At the harmonic transition-state theory on RPBE//rev-vdW-DF2 level, dissociation of adsorbed Ru(cyclo[CCHCHCHCHCH]) into Ru* and cyclo[CCHCHCHCHCH]* on Ru(0001) (remark: an adsorbate's ring lies on the surface, and has nearly left its metal) shows a decadic logarithm of the forward rate coefficient in s⁻¹ at 200 °C of 9.0, a decadic logarithm of the forward rate coefficient in s⁻¹ at 300 °C of 9.7 and a decadic logarithm of the forward rate coefficient in s⁻¹ at 400 °C of 10.2. According to harmonic transition-state theory on rev-vdW-DF2, Mo((CH3)3CN)2(N(CH3)2)2* → Mo((CH3)3CN)(N(CH3)2)2* + (CH3)3CN* on Mo(321) at an H precoverage of 7.8 nm⁻² (surface cell area 1.67 nm²) (remark: this method missed its lab check on clean surfaces' barriers; may be too fast, as any rise to the separated fragments isn't counted) has a decadic logarithm of the forward rate coefficient in s⁻¹ at 200 °C of 11.1, a decadic logarithm of the forward rate coefficient in s⁻¹ at 300 °C of 11.5, a decadic logarithm of the forward rate coefficient in s⁻¹ at 400 °C of 11.7 and a log₁₀ of the reaction probability per gas-surface collision at 300 °C, without blocking by the layer of 0.0. According to harmonic transition-state theory on optB88-vdW//rev-vdW-DF2, the dissociation of SiH3Cl* into SiH3* and Cl* on the Si-terminated Mo3Si(110) surface precovered with 8.9 Si atoms/nm² (surface cell area 1.35 nm²) (remark: the same calculation in rev-vdW-DF2 missed its lab check on clean surfaces' barriers) has a decadic logarithm of the forward rate coefficient in s⁻¹ at 200 °C of 5.6, a decadic logarithm of the forward rate coefficient in s⁻¹ at 300 °C of 6.6, a decadic logarithm of the forward rate coefficient in s⁻¹ at 400 °C of 7.4, a log10 of the reverse rate constant in s⁻¹ at 300 °C, per site at unit coverages of 0.4 and a log10 of the probability of reaction per surface impingement from the gas at 300 °C of -4.3. According to harmonic transition-state theory on r2SCAN+rVV10//rev-vdW-DF2, the reaction Ir(C2H4)2(Cp)* → Ir(cyclo[CCHCHCHCH])(C2H4)2* + H* on Ir(211) precovered with 7.7 O per nm² (surface cell area 1.82 nm²) (remark: the same calculation in rev-vdW-DF2 missed its lab check on clean surfaces' barriers; may be too fast, as any rise to the separated fragments isn't counted) has a decadic logarithm of the forward rate coefficient in s⁻¹ at 200 °C of 6.0, a decadic logarithm of the forward rate coefficient in s⁻¹ at 300 °C of 7.1 and a decadic logarithm of the forward rate coefficient in s⁻¹ at 400 °C of 7.9. At the harmonic transition-state theory on rev-vdW-DF2 level, the reaction HfCp(NH)Cl3* → Hf(HCl)CpNCl2* on Hf/N-terminated HfN(100) (remark: this method missed its lab check on barriers; probably too high; no saddle, and the path may rise further) shows a decadic logarithm of the forward rate coefficient in s⁻¹ at 200 °C of -17.3, a decadic logarithm of the forward rate coefficient in s⁻¹ at 300 °C of -11.6 and a decadic logarithm of the forward rate coefficient in s⁻¹ at 400 °C of -7.6. According to harmonic transition-state theory on rev-vdW-DF2, the dissociation step BOC(CF3)(CHC(CF3)(O))(a) → hfac(a) + B(a) at the (100) face of Rh (hfac: hexafluoroacetylacetonate) (remark: this method missed its lab check on barriers) has a decadic logarithm of the forward rate coefficient in s⁻¹ at 200 °C of 2.1, a decadic logarithm of the forward rate coefficient in s⁻¹ at 300 °C of 4.1, a decadic logarithm of the forward rate coefficient in s⁻¹ at 400 °C of 5.4 and a log10 of the reverse rate constant in s⁻¹ at 300 °C, per site at unit coverages of 5.0. At the harmonic transition-state theory on RPBE//rev-vdW-DF2 level, surface decomposition of AlH2Cl* to AlHCl* + H* on the Al termination of NiAl(100) shows a decadic logarithm of the forward rate coefficient in s⁻¹ at 200 °C of 9.9, a decadic logarithm of the forward rate coefficient in s⁻¹ at 300 °C of 10.5, a decadic logarithm of the forward rate coefficient in s⁻¹ at 400 °C of 10.9, a log10 of the reverse rate constant in s⁻¹ at 300 °C, per site at unit coverages of 8.1 and a log10 of the probability of reaction per surface impingement from the gas at 300 °C of 0.0. At the harmonic transition-state theory on r2SCAN+rVV10//rev-vdW-DF2 level, the reaction Al(Me-amd)(CH3)2* → Al(Me-amd)(CH3)* + CH3* on Al-terminated θ-CuAl2(001) (Me-amd: N,N'-dimethylacetamidinate) (remark: the same calculation in rev-vdW-DF2 missed its lab check on barriers; the barrier may be far too high, as the top wasn't joined to the reactant; no saddle, as the path falls straight to the products) shows a decadic logarithm of the forward rate coefficient in s⁻¹ at 200 °C of 7.4, a decadic logarithm of the forward rate coefficient in s⁻¹ at 300 °C of 8.1, a decadic logarithm of the forward rate coefficient in s⁻¹ at 400 °C of 8.6 and a log10 of the reverse rate constant in s⁻¹ at 300 °C, per site at unit coverages of 8.2. At the harmonic transition-state theory on optB88-vdW//rev-vdW-DF2 level, CHCCC* dissociation to CCCC* + H* on the RuAl(110) surface exposing both Al and Ru (remark: the same calculation in rev-vdW-DF2 missed its lab check on barriers) shows a decadic logarithm of the forward rate coefficient in s⁻¹ at 200 °C of 7.1, a decadic logarithm of the forward rate coefficient in s⁻¹ at 300 °C of 8.2, a decadic logarithm of the forward rate coefficient in s⁻¹ at 400 °C of 9.0 and a log10 of the reverse rate constant in s⁻¹ at 300 °C, per site at unit coverages of 7.1. At the harmonic transition-state theory on optB88-vdW//rev-vdW-DF2 level, the surface reaction MoF5* + SiH3* → MoF4* + SiH3F* on an Mo/Si-terminated (110) slab of tetragonal MoSi2 (remark: the same calculation in rev-vdW-DF2 missed its lab check on barriers; a lower path, on which other bonds change too, may exist) shows a log10(kf/s⁻¹) at 200 °C, per site at unit coverages of 4.7, a log10(kf/s⁻¹) at 300 °C, per site at unit coverages of 6.1, a log10(kf/s⁻¹) at 400 °C, per site at unit coverages of 7.0 and a log10 of the reverse rate constant in s⁻¹ at 300 °C, per site at unit coverages of -2.8. At the harmonic transition-state theory on r2SCAN+rVV10//rev-vdW-DF2 level, the reaction Co(Me-amd)2* → Co(Me-amd)* + Me-amd* on Co/Si-terminated CoSi2(110) (Me-amd: N,N'-dimethylacetamidinate) (remark: the same calculation in rev-vdW-DF2 missed its lab check on barriers; may be bound too weakly, as this method favours another spin; DFT didn't follow the whole path) shows a decadic logarithm of the forward rate coefficient in s⁻¹ at 200 °C of 5.7, a decadic logarithm of the forward rate coefficient in s⁻¹ at 300 °C of 6.9, a decadic logarithm of the forward rate coefficient in s⁻¹ at 400 °C of 7.7, a log10 of the reverse rate constant in s⁻¹ at 300 °C, per site at unit coverages of -16.3 and a log10 of the probability of reaction per surface impingement from the gas at 300 °C of 0.0.